Calculations on a ferroelectric Pca2_1 Hf$_{0.5}$Zr$_{0.5}$O$_2$(001) film sandwiched between Mo(110) electrodes under short-circuit conditions (8 cation planes thick, ordered alloy, bcc Mo strained to fit the film, abrupt single-domain model, polarization counted from cubic fluorite, with 1/2 O removed and 1/2 F added for each outermost cation at its top interface, polarized away from the top interface, at the interface that the polarization points away from) with r2SCAN+rVV10 (remark: not checked against measurements) yield an areal density of contacts between oxygen in the film and molybdenum in the electrode of 8.8 per nm², a minimum O(film)–Mo(electrode) interatomic distance d$_{min}$ of 2.11 angstrom, an average length of interfacial contacts between O atoms of the film and Mo atoms of the electrode of 2.22 angstrom, an areal density of contacts between fluorine in the film and molybdenum in the electrode of 5.0 per nm², a minimum F(film)–Mo(electrode) interatomic distance d$_{min}$ of 2.18 angstrom and an average length of interfacial contacts between F atoms of the film and Mo atoms of the electrode of 2.25 angstrom.